formula & space group & system & method & remark & result \\
\hline
Ta2NbTe6 & C2/m & - & r2SCAN+rVV10 & - & density of states within about 0.4 eV of the Fermi level 0.354 states/eV per atom \\
In$_2$NAs & P3m1, no. 156 & carbon-for-nitrogen substitution, 1 of 9 replaced & PBE+D3 & - & density of states within about 0.4 eV of the Fermi level 0.172 states/eV per atom \\
ordered CoTa$_{0.5}$Nb$_{2.5}$S$_6$ & P321, no. 150 & - & GGA-PBEsol & - & density of states within about 0.4 eV of the Fermi level 0.497 states/eV per atom; energy of mixing from CoTa3S6 and CoNb3S6 in the P6322 structure 0.524 meV/atom \\
W2Ga5 & P4/mbm & - & GGA-PBEsol & - & density of states within about 0.4 eV of the Fermi level 0.414 states/eV per atom \\
tantalum diselenide & - & 2D sheet & GGA-PBE & doubtful & density of states within about 0.4 eV of the Fermi level 0.476 states/eV per atom \\
Al$_2$CuRu & P4/mmm, no. 123 & gallium-for-aluminum substitution, 1 of 16 replaced & GGA-PBEsol & - & density of states within about 0.4 eV of the Fermi level 0.303 states/eV per atom \\
CsCl-type ruthenium aluminide & - & platinum-for-ruthenium substitution, 1 of 16 replaced & r²SCAN & doubtful & density of states within about 0.4 eV of the Fermi level 0.637 states/eV per atom \\
Nb$_3$B$_2$ & P4/mbm, no. 127 & oxygen-for-boron substitution, 1 of 12 replaced & r²SCAN & - & density of states within about 0.4 eV of the Fermi level 0.316 states/eV per atom \\
V$_2$EuLaO$_8$ & I-4m2, no. 119 & - & MS2 & - & density of states within about 0.4 eV of the Fermi level 0.280 states/eV per atom; spin polarisation near the Fermi level 97.40 %; largest spin moment on one atom 5.942 μB \\
Ni2SiGe & Pmc21 & - & GGA-PBE & - & density of states within about 0.4 eV of the Fermi level 0.307 states/eV per atom; energy of mixing from NiGe and NiSi in the Pnma structure 19.65 meV/atom \\
W2MoSi6 & C2/m & As substituting for Si (next to 3 Mo, 5 Si and 2 W), 1 in 18 & GGA-PBEsol & - & density of states within about 0.4 eV of the Fermi level 0.171 states/eV per atom \\
Ti$_8$C$_5$ & R-3m, no. 166 & neutral oxygen in an interstitial position, 26-atom simulation cell & GGA-PBE & - & density of states within about 0.4 eV of the Fermi level 0.454 states/eV per atom \\
iron palladium & P6$_3$/mmc, no. 194 & neutral palladium monovacancy, 36-atom simulation cell & GGA-PBEsol & - & density of states within about 0.4 eV of the Fermi level 0.928 states/eV per atom; spin polarisation near the Fermi level -60.21 %; net spin moment of the cell 56.66 μB; largest spin moment on one atom 2.880 μB \\
vanadium monoselenide & - & thin (11-20)-oriented layer, film thickness ~7 Å & GGA-PBEsol & not the ground state & density of states within about 0.4 eV of the Fermi level 1.081 states/eV per atom; spin polarisation near the Fermi level 42.04 %; largest spin moment on one atom 1.845 μB \\
Al$_6$N$_5$P & P3m1, no. 156 & - & r²SCAN & - & density of states within about 0.4 eV of the Fermi level 0.062 states/eV per atom \\
ordered Zr$_{0.25}$Ti$_{0.75}$Si$_{0.75}$Ge$_{0.25}$ & Pm, no. 6 & neutral silicon monovacancy (site 2 of 3), 32-atom simulation cell & GGA-PBEsol & - & density of states within about 0.4 eV of the Fermi level 0.530 states/eV per atom \\
α-stannous oxide & - & neutral tin monovacancy, biaxial ε$_∥$ = -0.75% on (001), 32 atoms/cell & optB88-vdW & - & density of states within about 0.4 eV of the Fermi level 0.118 states/eV per atom \\
NbInS$_2$Se$_2$ & Pm, no. 6 & - & r²SCAN & - & density of states within about 0.4 eV of the Fermi level 0.236 states/eV per atom \\
MoWTaP$_3$ & P3m1, no. 156 & neutral phosphorus monovacancy (next to 3 Mo and 3 Ta), 24-atom simulation cell & GGA-PBE & - & density of states within about 0.4 eV of the Fermi level 0.499 states/eV per atom \\
Co3FeNi2P4 & Pm & - & LDA & - & density of states within about 0.4 eV of the Fermi level 0.445 states/eV per atom; spin polarisation near the Fermi level -17.79 %; largest spin moment on one atom 0.565 μB \\
Cu$_2$LaSi$_2$ & I4/mmm, no. 139 & palladium-for-copper substitution, 25% Pd doping & SCAN & doubtful: the k-mesh, or the interpolation on it, may be too coarse & density of states within about 0.4 eV of the Fermi level 0.331 states/eV per atom \\
Ni$_5$PtMn$_2$ & P4/mmm, no. 123 & - & WC & - & density of states within about 0.4 eV of the Fermi level 1.125 states/eV per atom; spin polarisation near the Fermi level 13.01 %; largest spin moment on one atom 3.276 μB \\
NbTa$_2$PC$_2$ & Pm, no. 6 & - & LAK & - & density of states within about 0.4 eV of the Fermi level 0.488 states/eV per atom \\
PdNbSi & Pnma, no. 62 & nickel-for-palladium substitution, 12.5% Ni doping & GGA-PBEsol & - & density of states within about 0.4 eV of the Fermi level 0.572 states/eV per atom \\